| Formula | Case | Functional | Remark | Result |
|---|---|---|---|---|
| amorphous In-Ga-Zn oxide (In:Ga:Zn = 4:1:1) | O atom (bonded to 4 In at 2.09 to 2.26 Å), defect-free, quenched sample 3 | r²SCAN | such values missed their lab check; a learned potential made the glass | nuclear quadrupole coupling constant C_Q of ¹⁷O 2.34 MHz; EFG asymmetry parameter η 0.87 |
| amorphous InGaZnO4 (cooled at 3 K/ps) | O atom (bonded to 1 In, 1 Ga and 2 Zn; 3.11 Å from the defect) at interstitial H (charge -1; as a hydroxyl; nearest metals Ga at 2.4 Å, In at 2.6 Å, Ga at 2.7 Å, Ga at 2.9 Å and Zn at 3.1 Å) | HSE06 on r2SCAN geometries | such values missed their lab check; a learned potential made the glass; metals trap two of the electrons, and in HSE06 such forms are almost never as stable as charge +1; the sign means little, as η is near 1 | nuclear quadrupole coupling constant C_Q of ¹⁷O -2.24 MHz |
| amorphous indium gallium zinc oxide with an atomic ratio of In:Ga:Zn = 2:1:1 | O atom (bonded to 1 In and 2 Ga at 1.80 to 2.27 Å), quenched, defect-free, sample ID 5 | LAK on r2SCAN geometries | such values missed their lab check; a learned potential made the glass; the sign means little, as η is near 1 | nuclear quadrupole coupling constant C_Q of ¹⁷O 3.34 MHz |
| a-InGaO (In:Ga = 1:1) | O atom (bonded to 2 In and 1 Ga; 2.90 Å from the defect) at an O vacancy holding one H (charge -1; as H on metal; the missing O was bonded to 2 In and 1 Ga; nearest metals In at 1.8 Å, In at 2.1 Å, Ga at 2.1 Å, In at 3.7 Å and Ga at 3.7 Å) | LAK on r2SCAN geometries | such values missed their lab check; a learned potential made the glass; metals trap two of the electrons, and in HSE06 such forms are almost never as stable as charge +1 | nuclear quadrupole coupling constant C_Q of ¹⁷O 5.17 MHz |
| amorphous In-Zn oxide (In:Zn = 1:2) | O atom (bonded to 3 In and 1 Zn at 1.95 to 2.26 Å), defect-free, quenched sample 1 | r²SCAN | such values missed their lab check; a learned potential made the glass | nuclear quadrupole coupling constant C_Q of ¹⁷O 2.43 MHz; EFG asymmetry parameter η 0.58 |
| amorphous Ga-Zn oxide (Ga:Zn = 1:5) | O atom (bonded to 4 Zn; 2.70 Å from the defect) at an O vacancy holding two H (charge 0; as two H on metals; the missing O was bonded to 4 Zn; nearest metals Zn at 1.7 Å, Zn at 1.8 Å, Zn at 2.8 Å, Zn at 2.9 Å and Zn at 3.7 Å) | r²SCAN | such values missed their lab check; a learned potential made the glass | nuclear quadrupole coupling constant C_Q of ¹⁷O 1.39 MHz; EFG asymmetry parameter η 0.84 |
| amorphous In-Ga-Zn oxide (In:Ga:Zn = 1:3:2) | O atom (bonded to 1 In, 1 Ga and 1 Zn; 3.62 Å from the defect) at interstitial H (charge -1; as a hydroxyl; nearest metals Ga at 2.4 Å, Zn at 2.7 Å, Ga at 2.9 Å, In at 3.1 Å and In at 3.2 Å) | HSE06 on r2SCAN geometries | such values missed their lab check; a learned potential made the glass; metals trap two of the electrons, and in HSE06 such forms are almost never as stable as charge +1; includes a lasting rearrangement of the glass | nuclear quadrupole coupling constant C_Q of ¹⁷O 5.46 MHz |
| a-InZnO (In:Zn = 1:1) | O atom (bonded to 1 In and 3 Zn; 3.39 Å from the defect) at an O vacancy (charge 0; the missing O was bonded to 4 In; nearest metals In at 1.9 Å, In at 2.1 Å, In at 2.2 Å, In at 2.4 Å and Zn at 3.5 Å) | LAK on r2SCAN geometries | such values missed their lab check; a learned potential made the glass; it may ionize in a larger cell | nuclear quadrupole coupling constant C_Q of ¹⁷O -0.90 MHz |
| amorphous indium gallium zinc oxide with an atomic ratio of In:Ga:Zn = 5:1:6 | O atom (bonded to 1 In, 1 Ga and 1 Zn at 1.81 to 2.08 Å), quenched, defect-free, sample ID 4 | LAK on r2SCAN geometries | such values missed their lab check; a learned potential made the glass | nuclear quadrupole coupling constant C_Q of ¹⁷O 4.91 MHz |
| a-InZnO (In:Zn = 1:3) | O atom (bonded to 2 In and 2 Zn; 2.80 Å from the defect) at interstitial H (charge -1; as a hydroxyl; nearest metals Zn at 2.3 Å, Zn at 2.3 Å, Zn at 2.4 Å, Zn at 2.5 Å and Zn at 2.7 Å) | HSE06 on r2SCAN geometries | such values missed their lab check; a learned potential made the glass; it may ionize in a larger cell; metals trap two of the electrons, and in HSE06 such forms are almost never as stable as charge +1; includes a lasting rearrangement of the glass | nuclear quadrupole coupling constant C_Q of ¹⁷O -1.06 MHz |
| amorphous indium gallium zinc oxide with an atomic ratio of In:Ga:Zn = 1:2:1 | O atom (bonded to 1 Ga and 2 Zn; 3.22 Å from the defect) at an O vacancy (charge +2; the missing O was bonded to 1 In and 2 Ga; nearest metals Ga at 2.1 Å, In at 2.4 Å, Ga at 2.5 Å, Ga at 3.2 Å and Ga at 3.4 Å) | HSE06 on r2SCAN geometries | such values missed their lab check; a learned potential made the glass | nuclear quadrupole coupling constant C_Q of ¹⁷O 3.95 MHz |
| amorphous In-Ga-Zn oxide (In:Ga:Zn = 1:1:2) | O atom (bonded to 2 In and 2 Zn; 3.07 Å from the defect) at interstitial H (charge -1; as H on metal; nearest metals Zn at 1.7 Å, Zn at 1.7 Å, Zn at 2.7 Å, In at 2.9 Å and Zn at 3.0 Å) | HSE06 on r2SCAN geometries | such values missed their lab check; a learned potential made the glass; usually not the lowest form at this charge | nuclear quadrupole coupling constant C_Q of ¹⁷O -3.68 MHz |
| amorphous indium gallium zinc oxide with an atomic ratio of In:Ga:Zn = 2:2:1 | O atom (bonded to 2 In and 1 Zn; to 3 In and 1 Zn without the defect; 2.08 Å from the defect) at interstitial H (charge -1; as a hydroxyl; nearest metals Ga at 2.4 Å, In at 2.4 Å, Zn at 2.5 Å, Zn at 2.7 Å and In at 3.1 Å) | LAK on r2SCAN geometries | such values missed their lab check; a learned potential made the glass; metals trap two of the electrons, and in HSE06 such forms are almost never as stable as charge +1; includes a lasting rearrangement of the glass | nuclear quadrupole coupling constant C_Q of ¹⁷O 3.48 MHz |
| a-InGaO (In:Ga = 1:2) | O atom (bonded to 3 Ga; 2.39 Å from the defect) at an O vacancy holding one H (charge -1; as H on metal; the missing O was bonded to 2 In and 2 Ga; nearest metals Ga at 1.9 Å, Ga at 2.4 Å, In at 2.5 Å, In at 2.6 Å and In at 2.7 Å) | LAK on r2SCAN geometries | such values missed their lab check; a learned potential made the glass; metals trap two of the electrons, and in HSE06 such forms are almost never as stable as charge +1 | nuclear quadrupole coupling constant C_Q of ¹⁷O 2.91 MHz |
| amorphous In-Ga oxide (In:Ga = 2:1) | O atom (bonded to 3 In; 2.93 Å from the defect) at an O vacancy (charge +2; the missing O was bonded to 2 In and 1 Ga; nearest metals Ga at 1.8 Å, In at 2.5 Å, In at 2.6 Å, In at 2.9 Å and In at 3.4 Å) | HSE06 on r2SCAN geometries | such values missed their lab check; a learned potential made the glass; includes a lasting rearrangement of the glass | nuclear quadrupole coupling constant C_Q of ¹⁷O -4.49 MHz |
| amorphous In-Ga oxide (In:Ga = 3:1) | O atom (bonded to 3 In and 1 Ga; 2.96 Å from the defect) at an O vacancy (charge +2; the missing O was bonded to 3 In; nearest metals In at 2.3 Å, In at 2.5 Å, In at 2.6 Å, In at 2.6 Å and Ga at 3.5 Å) | r²SCAN | such values missed their lab check; a learned potential made the glass | nuclear quadrupole coupling constant C_Q of ¹⁷O -2.23 MHz; EFG asymmetry parameter η 0.45 |
| non-crystalline Ga$_2$O$_3$ | O atom (bonded to 3 Ga at 1.86 to 1.94 Å) (the lower in coupling of 2 such), quenched, defect-free, sample ID 4 | r2SCAN with semicore states | such values missed their lab check; a learned potential made the glass | nuclear quadrupole coupling constant C_Q of ¹⁷O 5.88 MHz |
| amorphous indium gallium zinc oxide with an atomic ratio of In:Ga:Zn = 1:3:6 | O atom (neighbours Ga at 1.86 Å (which has 4 O), Zn at 1.96 Å (4 O), In at 2.15 Å (6 O); 2.49 Å from the defect) at an O vacancy (charge +2; the missing O was bonded to 1 Ga and 3 Zn; nearest metals Zn at 2.1 Å, Ga at 2.3 Å, Zn at 2.5 Å, Zn at 2.6 Å and Zn at 3.1 Å) | HSE06 on r2SCAN geometries | such values missed their lab check; a learned potential made the glass; includes a lasting rearrangement of the glass; the sign means little, as η is near 1 | nuclear quadrupole coupling constant C_Q of ¹⁷O 4.64 MHz; EFG asymmetry parameter η 0.94 |
| non-crystalline In$_2$O$_3$ | O atom (bonded to 3 In; 2.83 Å from the defect) at an O vacancy (charge +2; the missing O was bonded to 3 In; nearest metals In at 2.4 Å, In at 2.6 Å, In at 2.8 Å, In at 3.8 Å and In at 3.9 Å) | LAK on r2SCAN geometries | such values missed their lab check; a learned potential made the glass | nuclear quadrupole coupling constant C_Q of ¹⁷O 5.11 MHz |
| amorphous indium gallium zinc oxide with an atomic ratio of In:Ga:Zn = 3:2:1 | O atom (bonded to 2 In and 1 Ga at 1.82 to 2.22 Å), quenched, defect-free, sample ID 2 | LAK on r2SCAN geometries | such values missed their lab check; a learned potential made the glass | nuclear quadrupole coupling constant C_Q of ¹⁷O 4.28 MHz |
| amorphous indium gallium zinc oxide with an atomic ratio of In:Ga:Zn = 2:1:3 | O atom (bonded to 1 In and 3 Zn at 1.99 to 2.05 Å), quenched, defect-free, sample ID 2 | r²SCAN | such values missed their lab check; a learned potential made the glass | nuclear quadrupole coupling constant C_Q of ¹⁷O -1.87 MHz; EFG asymmetry parameter η 0.23 |
| amorphous In-Ga-Zn oxide (In:Ga:Zn = 3:1:2) | O atom (neighbours Ga at 1.90 Å (which has 5 O), Zn at 1.91 Å (5 O), In at 2.08 Å (5 O); 2.57 Å from the defect) at an O vacancy (charge +2; the missing O was bonded to 3 In and 1 Zn; nearest metals In at 2.4 Å, In at 2.5 Å, In at 2.6 Å, Zn at 2.8 Å and In at 3.5 Å) | HSE06 on r2SCAN geometries | such values missed their lab check; a learned potential made the glass | nuclear quadrupole coupling constant C_Q of ¹⁷O 5.05 MHz; EFG asymmetry parameter η 0.70 |
| a-GaZnO (Ga:Zn = 2:1) | O atom (bonded to 2 Ga and 1 Zn; 2.43 Å from the defect) at an O vacancy (charge +2; the missing O was bonded to 3 Ga; nearest metals Ga at 2.0 Å, Ga at 2.2 Å, Ga at 2.4 Å, Zn at 3.1 Å and Ga at 3.1 Å) | r²SCAN | such values missed their lab check; a learned potential made the glass; the sign means little, as η is near 1 | nuclear quadrupole coupling constant C_Q of ¹⁷O -5.74 MHz; EFG asymmetry parameter η 0.91 |
| amorphous indium gallium zinc oxide with an atomic ratio of In:Ga:Zn = 3:1:1 | O atom (bonded to 3 In; 3.52 Å from the defect) at an O vacancy (charge 0; the missing O was bonded to 3 In and 1 Ga; nearest metals In at 2.1 Å, In at 2.1 Å, Ga at 2.2 Å, In at 2.4 Å and In at 2.6 Å) | LAK on r2SCAN geometries | such values missed their lab check; a learned potential made the glass; it may ionize in a larger cell | nuclear quadrupole coupling constant C_Q of ¹⁷O 4.66 MHz |